Simulation summary

hexagonal SiC (P6₃mc), Nb_Si at the C-core 90° Shockley partial in the basal plane, 4H polytype, Burgers vector 1/3⟨1-100⟩, line along ⟨11-20⟩, glide plane (0001), core structure: glide set, with the double-period reconstruction, one defect per 12.3 Å of line
functional: HSE06 on r2SCAN geometries
remark: the same calculation in r2SCAN missed its lab check in Si
dislocation binding energy with the Fermi level at the middle of the band gap, positive if attractive, defect charge +1 in the bulk and -1 at the dislocation core: 1.14 eV
binding energy to the dislocation in charge state +1 (positive = attractive): 0.94 eV
binding energy to the dislocation in charge state -1 (positive = attractive): 2.91 eV

amorphous In-Ga-Zn oxide (In:Ga:Zn = 3:2:1), O atom (bonded to 2 In and 1 Zn; 2.95 Å from the defect) at an O vacancy holding one H (charge +1; as H on metal; the missing O was bonded to 3 In; nearest metals In at 2.0 Å, In at 2.5 Å, In at 3.2 Å, In at 3.3 Å and Ga at 3.5 Å)
functional: LAK on r2SCAN geometries
remark: such values missed their lab check; a learned potential made the glass
C_Q(¹⁷O): 3.93 MHz